DFT results

DD-r2SCAN run on m-hafnium oxide, Co interstitial, net spin 0 μB at charge -1 and 1 μB at charge -2 (remark: one charge is never the lowest (negative U); one vibration describes it poorly; from an extrapolated curve; such values missed their lab check) finished: dimensionless Huang–Rhys coupling constant S for the defect relaxing in charge state -2 from its charge -1 geometry = 43
LAK on r2SCAN geometries run on amorphous Ga-Zn mixed oxide with a molar Ga-to-Zn ratio of 1:1, Ga atom (neighbours O at 1.86, 1.87, 1.87 and 1.88 Å; nearest metal Ga at 2.84 Å; 4.26 Å from the defect) at an O vacancy (charge +1; the missing O was bonded to 2 Ga and 2 Zn; nearest metals Zn at 1.9 Å, Ga at 2.0 Å, Ga at 2.5 Å, Zn at 2.6 Å and Zn at 3.1 Å) (remark: not checked against measurements; a learned potential made the glass; the isotropic part lacks core polarization; this form is never the stable one in HSE06) finished: ⁶⁹Ga isotropic HFC constant = 74.3 MHz, gallium-69 principal hyperfine value of least magnitude = 70.5 MHz, principal ⁶⁹Ga hyperfine coupling constant of intermediate magnitude = 70.8 MHz, largest-magnitude principal component of the gallium-69 hyperfine interaction = 81.6 MHz
harmonic transition-state theory on rev-vdW-DF2 run on reaction step from Al(CH3)3F* and MoF5* to Al(CH3)2F* and Mo(CH3)F5* on the Mo(321) facet (remark: this method missed its lab check on barriers; the barrier may be far too high, as the path may not begin at the reactant's lowest pose; only an estimate, as no saddle converged) finished: log10 k_b (s⁻¹ per site, unit coverages) at 300 °C = 6.8
rev-vdW-DF2 run on reaction Ti(N(CH3)2)2CpN* → Ti(N(CH3)2)CpN* + N(CH3)2* on N/Ti-terminated TiN(100) (remark: this method missed its lab check; the saddle has no imaginary mode on a rigid slab; the barrier may be too low, as DFT didn't follow the whole path) finished: energy barrier for the surface reaction from the adsorbed initial state = 0.45 eV
ωB97X-D3(BJ) run on gaseous C6H5I⁻, doublet, anion of: iodobenzene finished: distance between bonded carbon and iodine atoms = 2.820 Å, minimum C-C bond length = 1.384 Å, largest bonded C–C distance = 1.395 Å, distance between bonded carbon and hydrogen atoms = 1.087 Å
rev-vdW-DF2 run on TS geometry for migration of atomic boron into the CoSi2(111) surface terminated by Si, 2.0 B atoms/nm², between its most stable site on the surface and that up to 2.58 Å deep finished: ν_⊥(B) (lower of two modes perpendicular to the path, fixed host) = 533 1/cm, B vibrational frequency (higher of two transverse modes, frozen lattice) = 668 1/cm
RPBE run on rutile-type iridium oxide finished: a = 4.5673 Å, lattice parameter c = 3.1925 Å; vs measured: a = 4.5, c = 3.15 Å (C4 (rutile) type)
LAK on r2SCAN geometries run on amorphous In-Ga-Zn oxide (In:Ga:Zn = 4:2:3), O atom (bonded to 1 In, 1 Ga and 2 Zn at 1.91 to 2.25 Å), defect-free, quenched sample 6 (remark: such values missed their lab check; a learned potential made the glass) finished: oxygen-17 quadrupolar coupling C_Q = -2.58 MHz
DFT-LDA run on Nd-doped rutile TiO2 with 2 Nd replacing Ti and 1 O vacancy per 8 formula units, lowest arrangement found, stress-free, space group P1, the ideal rutile cell's axes a ≤ b, single domain at 0 K and fixed strain (remark: the same calculation in r2SCAN+rVV10 missed its lab check; the rutile cell is partly reconstructed; undoped rutile TiO2 comes out much too soft) finished: smallest principal component of the static permittivity tensor = 11.9, middle principal value of the diagonalised static permittivity tensor = 29.0, largest principal static dielectric constant = 31.4
ωB97X-D3(BJ) run on the gas-phase oxidative addition Rh(C2H4)(acac) + SiH2Cl2 → Rh(SiH2Cl)(C2H4)(acac)Cl, acac: acetylacetonate finished: ΔS‡(298 K, 1 bar) relative to separated reactants on the singlet surface = -192.8 J/(mol K), ΔZPVE from the separated reactants to the singlet TS = 5.4 kJ/mol
RPBE//rev-vdW-DF2 run on AlH2(CH3CH(CH3)O) adsorbed on Al-terminated γ-TiAl(110) (remark: the same calculation in rev-vdW-DF2 missed its lab check on binding energies; some starts fell apart, so it may be short-lived) finished: adsorption Gibbs free energy ΔG_ads(T, p) at T = 200 °C and p = 10 Pa, harmonic approximation = -0.18 eV, adsorption Gibbs free energy ΔG_ads(T, p) at T = 300 °C and p = 10 Pa, harmonic approximation = 0.10 eV, adsorption Gibbs free energy ΔG_ads(T, p) at T = 400 °C and p = 10 Pa, harmonic approximation = 0.39 eV
r2SCAN+rVV10 run on freestanding (111)-oriented ZrO2 thin film 5 cation layers thick, cut from the ferroelectric orthorhombic Pca2_1 phase, polar axis c, at -1.5% biaxial strain, with 1 × (OH⁻ added on the positive face and H⁺ added on the negative face) per 44 Å² cell (remark: not checked against measurements) finished: interlayer relaxation between cation layers 1 and 2 relative to the bulk (numbered from the positive polar surface) = 0.1 %, interlayer relaxation between cation layers 2 and 3 relative to the bulk (numbered from the positive polar surface) = -0.3 %, interlayer relaxation between cation layers 3 and 4 relative to the bulk (numbered from the positive polar surface) = 0.1 %, interlayer relaxation between cation layers 4 and 5 relative to the bulk (numbered from the positive polar surface) = -0.3 %